{"formula": "clean (111) surface of rhodium", "case": "band of the antisymmetric Si-C stretch of CH3 bonded to Si (mixed with the rock of CH3 bonded to Si; 2 modes per cell) at the reacting site after the step SiMe3(NMe2) → SiMe3* + NMe2*, 1.0 nm² supercell", "xc": "r²SCAN+rVV10", "remark": "such values missed their lab check in r2SCAN+rVV10; the product may have lower forms", "harmonic vibrational frequency of the band's lowest mode [1/cm]": 651, "harmonic frequency ω of the band's highest-frequency mode [1/cm]": 672}
{"formula": "reactant complex of the gas-phase ligand exchange TaH3Cp2 + Al(CH3)3 → TaH2(CH3)Cp2 + AlH(CH3)2", "case": "spin singlet", "xc": "PBE0-D3(BJ)//ωB97X-D3(BJ)", "remark": "not checked against measurements", "enthalpy minus the summed enthalpies of the isolated reactants, all at 298 K [kJ/mol]": -74.1}
{"formula": "gas-phase proton-transfer reaction NbCl2F3 + HCl → NbCl3F2 + HF", "xc": "transition-state theory with Eckart tunneling on CCSD(T)//ωB97X-D3(BJ)", "remark": "the same calculation in ωB97M-V missed its lab check on rates; its basis overbinds saddles with such heavy atoms, so the barrier is probably too low", "log₁₀[k_∞(100 °C)/(cm³ molec⁻¹ s⁻¹)]": -17.4, "log₁₀[k_∞(200 °C)/(cm³ molec⁻¹ s⁻¹)]": -16.5, "log₁₀[k_∞(300 °C)/(cm³ molec⁻¹ s⁻¹)]": -16.0, "log₁₀[k_∞(400 °C)/(cm³ molec⁻¹ s⁻¹)]": -15.5}
{"formula": "amorphous 3:1:1 indium-gallium-zinc oxide", "case": "O atom (bonded to 3 In; 2.77 Å from the defect) at an O vacancy holding one H (charge +1; as H on metal; the missing O was bonded to 1 In and 2 Ga; nearest metals Ga at 1.9 Å, Ga at 2.2 Å, In at 2.8 Å, In at 3.4 Å and In at 3.5 Å)", "xc": "r²SCAN", "remark": "not checked against measurements; a learned potential made the glass; without the cell's charged background, about 0.2 eV higher per unit of positive charge; with the core hole its sign may differ", "initial-state O 1s core-level binding energy shift relative to the O average in the defect-free film [eV]": -0.71, "change in the atom's initial-state O 1s binding energy on introducing the defect [eV]": 0.21}
{"formula": "baddeleyite (ZrO2)", "case": "Ge_Zr–V_O center, charge +1, spin 1/2, on the O site with 3 Zr at a mean 2.09 Å, about C1 symmetry, nucleus: O with 1 Ge at 1.87 Å and 3 Zr at 2.19 to 2.34 Å, 1.87 Å from the atom with the most spin", "xc": "HSE", "remark": "this charge is never the stable one", "¹⁷O A_iso [MHz]": -11.9, "anisotropic ¹⁷O hyperfine coupling constant b (A∥ = a + 2b) [MHz]": -4.22, "quadrupolar coupling constant χ of oxygen-17 [MHz]": -4.08, "asymmetry parameter of the electric-field-gradient (EFG) tensor": 0.23, "spin-up minus spin-down electron count in the atom's Voronoi cell [electrons]": 0.024, "integrated s spin density inside the atomic PAW sphere [electrons]": 0.001}
{"formula": "alpha-cristobalite SiO2 (101) surface carrying 4.9 × 10¹⁴ single silanols/cm²", "case": "band of the symmetric Ga-C stretch of CH3 bonded to Ga (mixed with the Ga-O stretch of O bonded to Ga and Si; motion of the slab's own bonds; 2 modes per cell) at the reacting site after the step O-H* + GaMe3 → O-GaMe2* + CH4, 1.6 nm² supercell", "xc": "r²SCAN+rVV10", "remark": "not checked against measurements; the product may have lower forms; less sure, as it couples to atoms that were held", "out-of-plane IR intensity per cell [km/mol]": 8.5}
{"formula": "the first transition state in the aqueous cleavage of the Si-As bond of SiH2(OH)-AsH2 (a cluster model of arsenic-doped silicon) by acid hydrolysis with H3O⁺", "case": "3 further explicit waters, etchant at 1 mol/L, associative path; at this point: 2 H transfers", "xc": "B3LYP-D4/C-PCM", "r(Si–As_leaving) [angstrom]": 2.388, "magnitude of the imaginary frequency ν‡ [1/cm]": 825}
{"formula": "the reaction CHC(C)CHCHC* → CHCCHCHC* + C* on Al-terminated Ni2Al3(10-11)", "xc": "RPBE//rev-vdW-DF2", "activation energy from the adsorbed reactant [eV]": 1.22}
{"formula": "bare β-Si3N4(10-10)", "case": "Cl atom (bonded to Si of the surface) of reacted BCl3 (split into BCl2 (on N) and Cl (on Si)), coverage 0.76 per nm²", "xc": "HSE06 ΔSCF on r²SCAN+rVV10 geometries", "remark": "not checked against measurements; other products may be lower", "Cl 2p3/2 binding energy minus that of Cl bonded to B in gaseous BCl3 [eV]": -1.60}
{"formula": "HfZrO4", "sg": "Pc", "case": "Ga on Hf's site next to Y on Hf's site, polar orthorhombic phase, Hf and Zr in alternate (001) planes, charge -1, spin 1/2, about C1 symmetry, nucleus: O with 1 Ga at 1.95 Å, 1 Zr at 2.27 Å and 1 Y at 2.52 Å, with the most spin", "xc": "HSE", "remark": "a lower, rearranged state exists", "atomic p spin population ρ_p (PAW sphere) [electrons]": 0.567}
{"formula": "GaAs", "sg": "F-43m, #216", "case": "B_Ga substitutional defect in the Ga core of a pure-edge Lomer dislocation, Burgers vector 1/2⟨110⟩, line along ⟨110⟩, glide plane (001), core structure: 5/7 ring, one defect per 16.0 Å of line", "xc": "r²SCAN", "remark": "the crystal between the cell's cores is strongly sheared", "nearest-neighbor distance of B at the dislocation core, charge state 0 [angstrom]": 2.07, "q_Löwdin(B) at the dislocation core, defect charge q = 0 [e]": -0.43, "distance from the dislocation core center to the most stable site, q = 0 [angstrom]": 4.4, "excess Voronoi volume of its most stable site in the clean dislocation core, for charge state 0 [%]": -10.6}
{"formula": "tetragonal P42/nmc Hf0.5Zr0.5O2 with Sr substituting 3.12% of the cation sites and charge-compensating vacancies on 1.56% of the O sites", "case": "epitaxial constraint: polar phase (001), biaxial strain -1%, orientation of lowest energy for this phase, 1 SQS, Zr16Hf15SrO63", "xc": "r²SCAN+rVV10", "average first-shell bond length of Sr [angstrom]": 2.438}
{"formula": "Au", "sg": "Fm-3m", "case": "free-standing 0.71 nm thick (111) film, 3 atomic layers, with 6.8 Cl atoms/nm² adsorbed in an ordered layer on the top face, 300 K, current along [10-1]", "xc": "PBEsol + non-self-consistent spin-orbit coupling on rescaled r²SCAN geometries", "remark": "not checked against measurements; the adsorbed atoms are so close that they probably repel and overlap", "ballistic conductance per unit width for a Fermi level shift of -0.2 eV [G₀/nm]": 5.72, "ballistic conductance per unit width for a Fermi level shift of -0.1 eV [G₀/nm]": 6.26, "ballistic conductance per unit width for a Fermi level shift of +0.1 eV [G₀/nm]": 5.62, "ballistic conductance per unit width for a Fermi level shift of +0.2 eV [G₀/nm]": 5.79}
{"formula": "wet-chemical scission of the organosilicate low-k model compound Si(CH3)(OH)2–OSi(OH)3 at its Si–O bond by HF combined with H3PO4 in aqueous medium", "case": "1 M pre-complexed etchant, +3 explicit H2O, associative route", "xc": "ωB97M-V/SMD//B3LYP-D4", "remark": "this method missed its lab check", "effective activation Gibbs energy at 25 °C (maximum rise above the lowest preceding minimum, reactants included) [kJ/mol]": 66.2, "common logarithm of the transition-state theory (TST) rate per bond per second with 1 molar pre-associated etchant at 25 °C": 1.2}
{"formula": "amorphous InGaZnO4 (cooled at 3 K/ps)", "case": "O atom (bonded to 1 In, 1 Ga and 1 Zn; 2.39 Å from the defect) at an O vacancy with one H 3.4 Å away (charge -1; as H on metal; the missing O was bonded to 2 Ga and 2 Zn; the metals nearest to the vacant site are Zn at 1.3 Å, Zn at 1.6 Å, Ga at 2.3 Å, In at 2.8 Å and Ga at 3.2 Å)", "xc": "r²SCAN", "remark": "such values missed their lab check; a learned potential made the glass; it may ionize in a larger cell; metals trap two of the electrons, and in HSE06 such forms are almost never as stable as charge +1", "¹⁷O quadrupole coupling C_Q (eQV_zz/h) [MHz]": -3.85, "EFG tensor asymmetry": 0.30}
{"formula": "alpha-Al2O3", "sg": "R-3c, #167", "case": "Ni_Al, spin magnetic moments of 1 and 2 μB in charge states 0 and -1, respectively", "xc": "DD-r²SCAN", "remark": "a lower electronic state was found; from an extrapolated curve; such barriers missed their lab check, and real ones can be far lower", "ΔE_b for hole capture, q = -1 (classical, from potential energy curves along the configuration coordinate) [eV]": 0.43}
{"formula": "reaction Ni(PF3)* → Ni* + PF3* on Ni-terminated δ-Ni2Si(100) (axes b < a < c) precovered with 1.9 PF3 per nm²", "case": "1.05 nm² surface supercell", "xc": "RPBE//rev-vdW-DF2", "remark": "this method puts whole depositions too far uphill", "surface reaction energy ΔE, each adsorbate in its own cell [eV]": 0.11}
{"formula": "a free-standing (0001) film of 6 cation layers cut from hexagonal (P-3m1) La2O3", "case": "indexed on a 3.9 × 3.9 × 6.1 Å cell, 2×2 cell, bare, doped with 1 Lu for La per 53 Å² cell, dopants in the outermost cation layer", "xc": "r²SCAN+rVV10", "remark": "this method missed its lab check", "Lu segregation energy relative to the film center, negative when favorable [eV per Lu]": 0.408}
{"formula": "luzonite-type Ga0.75Al0.25As", "case": "Er_Al, atomically ordered alloy", "xc": "DD-RSH-CAM", "only stable charge state [e]": 0.00}
{"formula": "clean InP(110) surface", "case": "reaction As(CH3)3(g) → As(CH3)2* + CH3* (dissociative adsorption; As(CH3)2 goes to the P atom and CH3 to the In atom) at two bonded surface atoms (bare In and bare P), 1.47 nm² surface cell", "xc": "HSE06-D3(BJ)//r²SCAN+rVV10", "remark": "its k-points omit Γ, so the gap may be too wide", "computed thin-slab E_g including surface states prior to reaction [eV]": 2.37, "E_HOMO − E_vac of the slab before the reaction step [eV]": -5.83, "energy of the slab's lowest unoccupied state relative to the vacuum level before reaction [eV]": -3.46, "computed HOMO–LUMO gap of the thin slab at the TS (including surface states) [eV]": 1.49, "computed band gap E_g of the thin slab with its surface states in the product-adsorbed configuration [eV]": 2.44}
{"formula": "amorphous In-Zn-O with In:Zn = 5:1", "case": "In atom (bonded to 5 O; 3.58 Å from the defect) at interstitial H (charge +1; as a hydroxyl; nearest metals Zn at 2.4 Å, In at 2.6 Å, In at 2.7 Å, In at 3.0 Å and In at 3.1 Å)", "xc": "LAK on r²SCAN geometries", "remark": "such values missed their lab check, which had only other elements; a learned potential made the glass; the sign means little, as η is near 1", "¹¹⁵In nuclear quadrupole coupling constant (C_Q) [MHz]": 180}
{"formula": "bare W2N(001) crystallizing in the tetragonal β-Mo2N type", "case": "ordered monolayer of the carboxylic acid C5H10O2 (R-COOH → RCOO* + ½ H2, R = butyl)", "xc": "rev-vdW-DF2", "remark": "not checked against measurements; the uncoated surface has a lower, rebuilt form; a small difference, which magnifies errors", "reaction energy per additional molecule as coverage goes from 3.64 to 5.46 nm⁻² (negative if favourable) [eV]": -3.1}
{"formula": "amorphous 1:4:1 indium-gallium-zinc oxide", "case": "Ga atom (bonded to 4 O; 3.74 Å from the defect) at an O vacancy (charge +2; the missing O was bonded to 3 Ga; nearest metals Ga at 1.6 Å, Ga at 2.3 Å, Ga at 3.0 Å, Ga at 3.2 Å and Ga at 3.3 Å)", "xc": "r²SCAN", "remark": "such values missed their lab check; a learned potential made the glass; includes a lasting rearrangement of the glass", "⁷¹Ga quadrupolar coupling constant C_Q [MHz]": 20.4, "EFG tensor asymmetry": 0.65}
{"formula": "(1 0 0) KTaO3 surface", "sg": "Pm-3m, #221", "case": "cubic perovskite structure, 16.0 Å slab, relaxed in the 1×1 cell, cut between atomic planes 2.00 Å apart, with K and O outermost on one side and Ta and O on the other, on the side cut with K and O outermost, for the O atom 0.17 Å below the outermost atom", "xc": "r²SCAN", "remark": "may depend on the slab's thickness", "out-of-plane displacement Δz from the bulk site (positive outward) [angstrom]": -0.01, "lateral atomic relaxation from the bulk-truncated position [angstrom]": 0.00, "partial charge from Bader analysis [e]": -1.22, "minimum O-Ta distance [angstrom]": 1.831}
{"formula": "cleavage of SiH3Cl* into SiH2Cl* + H* on a NiSi2(111) slab terminated by Si and pre-covered by 1.7 PF3 per nm²", "case": "1.15 nm² surface supercell", "xc": "harmonic transition-state theory on RPBE//rev-vdW-DF2", "remark": "the reactant is unbound in this method, so this means little", "log₁₀ of the forward rate constant k_f (s⁻¹) at 200 °C": 4.5, "log₁₀ of the forward rate constant k_f (s⁻¹) at 300 °C": 5.7, "log₁₀ of the forward rate constant k_f (s⁻¹) at 400 °C": 6.6}
{"formula": "SiHCl3(ads) → SiCl3(ads) + H(ads) on iPr-amd-precovered (1.3 nm⁻²) Ni/Si-terminated NiSi(111)", "case": "1.54 nm² cell, iPr-amd: N,N'-diisopropylacetamidinate", "xc": "RPBE//rev-vdW-DF2", "remark": "the layer rearranges into a higher form than its reference, and a lower one may exist", "saddle-point energy with respect to the gaseous reactant [eV]": 1.42}
{"formula": "gaseous Ni(CO)2(CNMe)", "case": "name: dicarbonyl(methyl isocyanide)nickel", "xc": "binary-encounter-Bethe (BEB) theory on G0W0 levels//ωB97X-D3(BJ)", "remark": "not checked against measurements", "peak value of the total electron ionisation cross-section Q_ion [Å²]": 17.5, "energy of the electron-impact ionisation cross-section maximum [eV]": 94}
{"formula": "aqueous [Mn(C2H7O7P2)(H2O)4]⁺", "case": "octahedral, sextet, ligand bound by 2 phosphoryl O, protonated at alcohol O and phosphoryl O ×3; ligand, in any protonation state: 1-hydroxyethane-1,1-diphosphonate", "xc": "ωB97M-V/SMD//B3LYP-D4 with no outer waters", "IAO partial charge of Mn [e]": 1.46, "IAO charge on the 1-hydroxyethane-1,1-bisphosphonate ligand [e]": -0.72, "mean IAO fragment charge per aquo ligand [e]": 0.07, "IAO charge on the most positive H [e]": 0.450, "spin population at the Mn center": 4.80}
{"formula": "Si(100)-p(2×2) (clean, buckled dimers)", "case": "band of the umbrella of CH3 bonded to Si (3 modes per cell) at the reacting site after the step SiMe3Cl → SiMe3* + Cl*, 1.2 nm² supercell", "xc": "GGA-PBEsol", "remark": "not checked against measurements; the product may have lower forms", "out-of-plane IR intensity per cell [km/mol]": 7.0}
{"formula": "Au diffusion along the coincidence interface of Rh(111) with Ti-terminated TiN(111)", "case": "matched at 16:13 surface cells, rotated by 13.9°, TiN strained by -0.4% and -0.4%", "xc": "GGA-PBEsol", "remark": "the same calculation in r2SCAN missed its lab check; an idealized interface; metastable, as the host can rebuild around the defect", "energy of the segregated solute minus that at its most stable site in bulk Rh [eV]": -0.28}
{"formula": "additional Br atom in a-WSi2", "case": "in one cell, at the highest saddle of the easiest endless path, with nearby atoms Si 2.40, W 2.48, Si 2.50, Si 2.57, Si 2.72 Å away, without zero-point energy", "xc": "PBEsol on rescaled r²SCAN geometries", "remark": "not checked against measurements; a site's energy may be too low, if the glass itself settled; a most stable site has a host atom moved to another place, and a lower one may have been missed; for H in metallic glasses such barriers are mostly above the measured ones; a learned potential made the glass", "diffusion activation energy E_D [eV]": 3.91}
{"formula": "rutile-structured SnO2(110) after surface fluorination to 9.3 F/nm²", "case": "reaction Sn(OiPr)4* → Sn vacancy + Sn(OiPr)4(g) at a top Sn atom (originally bonded to 5 O and 1 F), surface unit cell of 1.29 nm²", "xc": "ωB97M-V//r²SCAN+rVV10", "remark": "not checked against measurements; a state may be metastable; crowded by its periodic images; sensitive to the slab's thickness", "E_des of the etch product [eV]": 3.35}